Within binary-encounter-Bethe (BEB) theory on G0W0 levels//ωB97X-D3(BJ), gaseous [AlI3]2 (name: aluminium triiodide dimer) (remark: this method missed its lab check) is found to have a peak total electron-impact ionization cross section of 38.2 Å².

Within binary-encounter-Bethe (BEB) theory on G0W0 levels//ωB97X-D3(BJ), gaseous BOCl (name: chlorooxoboron) (remark: this method missed its lab check) is found to have a peak total electron-impact ionization cross section of 5.97 Å².

Within binary-encounter-Bethe (BEB) theory on Hartree-Fock orbitals with an ωB97M-V threshold, gaseous Ga(CF3)2 (name: bis(trifluoromethyl)gallium) (remark: this method missed its lab check) is found to have a peak total electron-impact ionization cross section of 10.9 Å².

Within binary-encounter-Bethe (BEB) theory on Hartree-Fock orbitals with an ωB97M-V threshold, gaseous BiF3 (name: bismuth trifluoride) (remark: this method missed its lab check) is found to have a peak total electron-impact ionization cross section of 6.19 Å².

Within binary-encounter-Bethe (BEB) theory on Hartree-Fock orbitals with an ωB97M-V threshold, gaseous SbClBr (name: bromochloroantimony) (remark: this method missed its lab check) is found to have a peak total electron-impact ionization cross section of 11.5 Å².

gaseous GaMe2(dmae) (name: (2-dimethylaminoethoxo)dimethylgallium) was studied in binary-encounter-Bethe (BEB) theory on Hartree-Fock orbitals with an ωB97M-V threshold (remark: this method missed its lab check), where its peak total electron-impact ionization cross section equals 22.3 Å².

Within binary-encounter-Bethe (BEB) theory on G0W0 levels//ωB97X-D3(BJ), gaseous IrHF2 (name: difluorohydridoiridium) (remark: not checked against measurements) is found to have a peak total electron-impact ionization cross section of 8.61 Å² and an electron energy at the peak of the ionization cross section of 92 eV.

Within binary-encounter-Bethe (BEB) theory on G0W0 levels//ωB97X-D3(BJ), gaseous Co(acac)2 (name: bis(acetylacetonato)cobalt) (remark: not checked against measurements) is found to have a peak total electron-impact ionization cross section of 34.9 Å² and an electron energy at the peak of the ionization cross section of 84 eV.